Tl2Sc2SnSe6 (No. 12)
functional: r²SCAN+rVV10
distance to the convex hull: 33 meV atom⁻¹
cohesive energy (E_coh): 4.13 eV atom⁻¹
density: 5.92 g/cm^3
SOC-corrected formation energy: -1.119 eV atom⁻¹

BaMg4Zn9 (No. 140)
functional: r2SCAN
Ba 5p orbital occupancy per atom: 6.0
occupied Ba 5p band center relative to the Fermi level: -13.71 eV
Zn 3d orbital occupancy per atom: 10
occupied Zn 3d band center relative to the Fermi level: -7.64 eV

ScMo6S8 (No. 1)
functional: r2SCAN
Sc-site V_zz: -4.65 ×10²¹ V/m²
EFG asymmetry parameter η at the Sc site: 0.41
Sc NQCC (absolute value): 24.7 MHz
highest ν_NQR(Sc): 5.21 MHz

Y2ScPd9 (No. 123)
functional: r2SCAN
mean Bader charge on yttrium atoms: 1.73 e
mean Bader charge on scandium atoms: 1.67 e
mean Bader charge on palladium atoms: -0.57 e